DFT results

Q: What does DD-RSH-CAM give for Zn2Si2PAs3 in C2 (+3% biaxial strain in the (001) plane, other dimensions held)?
A: The computed bandgap energy is 1.78 eV.

Task: estimate the DFT-PBEsol result for Ba2Sc2O5 in P4/mmm (at 6 GPa) (remark: without LO-TO splitting).
Answer: highest-frequency Γ mode without LO–TO splitting 781 1/cm

Task: estimate the hybrid DFT (HSE06) result for AsRuSe in P2$_{1}$/c.
Answer: computed minimum direct band gap 1.686 eV

Task: estimate the WC+SOC result for Pd$_{2}$Ti in I4/mmm (+1% uniaxial strain parallel to [100]).
Answer: computed bandgap energy 0.00 eV

Task: estimate the rev-vdW-DF2 result for InScSr in P4/nmm.
Answer: N(E) within ~0.4 eV of E$_{F}$ 0.823 states/eV per atom

Task: estimate the PBEsol+D3(BJ) result for Ba$_{2}$C$_{4}$CaCdO$_{12}$ in Pm (remark: doubtful).
Answer: direction-averaged hole mass m$_{h}$ (harmonic mean) 2.696 m0

Task: estimate the MGGAC result for CaCsH$_{4}$Rb in I4mm (+1.5% shear deformation between [100] and [001]).
Answer: computed bandgap energy 4.03 eV

Task: estimate the DFT (r2SCAN) result for AlAsGaInP$_{2}$ in Cm.
Answer: static k value 11.8

Task: estimate the DFT-PBEsol result for Cd$_{4}$S$_{6}$SeZn$_{3}$ in R3m (at 4 GPa).
Answer: average volume per atom 21.5 Å³ per atom

Q: What does DFT (r2SCAN) give for MgPt$_{2}$SrZn in I$\bar{4}$m2?
A: The ρ is 9.205 g/cm^3, the average nearest-neighbour interatomic distance is 2.751 Å, the lattice parameter a is 4.197 Å, the c is 11.62 Å and the ⟨d$_{NN}$⟩ (Mg site, 8-fold coordination) is 2.797 Å.

Q: What does PET-OMat-S (machine-learned potential) give for AlGa$_{3}$Y$_{2}$Zn$_{4}$ in C222?
A: The enthalpy of formation is -0.41 eV atom⁻¹.

Task: estimate the DFT (LDA) result for YAlF6 in Fm-3m (+3% biaxial strain in the (001) plane).
Answer: energy relative to the unstrained structure 22.34 meV/atom and average of the two in-plane principal stresses (tension taken as positive) 7.337 GPa